First-principles data

- LiLa2NbO6 (space group P2_1/c): r2SCAN cell volume per atom 12.9 Å3/atom
- Ge4C (space group R-3m), (11-20) surface, 3.7 Å film: HSE06 calculated bandgap energy 0.00 eV
- SiSn (space group Imm2), neutral Si vacancy (site 1 of 5), 30-atom cell, Sn-rich: r2SCAN formation energy 2.29 eV
- KTl4Br5 (space group Immm), substitutional chlorine impurity at the bromine site (site 1 of 3), sublattice concentration 1/15: r2SCAN unit-cell edge length a 4.696 angstrom, unit-cell parameter b 6.648 angstrom, c lattice constant 23.57 angstrom, mean dopant-site bond length (CN = 6) 3.245 angstrom, change in cell volume per atom -0.726 %